{"formula": "Si(111), with one H on each top Si atom", "case": "etch step H2O2(g) → H2O (near the surface, with no covalent bond to it) + O (on a further Si and a further H), with the surface's Si-H parted (the first reaction of H2O2 near the Si-H end group's bond of (*Si)3SiH), 1.15 nm² cell", "xc": "r2SCAN+rVV10", "O-O distance at the transition state (a bond that the reaction breaks) [Å]": 1.84, "lower bound on the transition state's imaginary frequency [cm-1]": 1159}